{"compound": "monoclinic Zr3Ir2NiZnAl2", "space_group": "Cm", "method": "r²SCAN", "electronic density of states near the Fermi level (within about 0.4 eV) [states/eV per atom]": 0.545}
{"compound": "tetragonal CaAuZn2Ge", "space_group": "I4mm", "system": "Ca(Au) (q = 0), supercell size: 25 atoms", "method": "vdW-DF3-opt1", "electronic density of states near the Fermi level (within about 0.4 eV) [states/eV per atom]": 0.337}
{"compound": "tetragonal MoCu5", "space_group": "P4/mmm", "system": "Pd(Cu) (site 2 of 3), 1 out of 45", "method": "r²SCAN", "remark": "doubtful", "electronic density of states near the Fermi level (within about 0.4 eV) [states/eV per atom]": 0.472}
{"compound": "monoclinic Sn3Ge2", "space_group": "C2", "system": "In(Sn) (site 1 of 6), 1 out of 18", "method": "PBEsol", "electronic density of states near the Fermi level (within about 0.4 eV) [states/eV per atom]": 0.166}
{"compound": "YIr2GaSi", "space_group": "P4/nmm", "system": "Lu substituting for Y, 1 in 8", "method": "r²SCAN", "electronic density of states near the Fermi level (within about 0.4 eV) [states/eV per atom]": 0.436}
{"compound": "tetragonal ZrIn2Al", "space_group": "I4/mmm", "method": "vdW-DF", "electronic density of states near the Fermi level (within about 0.4 eV) [states/eV per atom]": 0.360}
{"compound": "trigonal Hf6FeTe2", "space_group": "P31m", "system": "P(Te), 1 out of 6", "method": "LDA", "electronic density of states near the Fermi level (within about 0.4 eV) [states/eV per atom]": 0.718}
{"compound": "rhombohedral Ta2CoAl3", "space_group": "R-3m", "method": "PBEsol", "electronic density of states near the Fermi level (within about 0.4 eV) [states/eV per atom]": 0.772}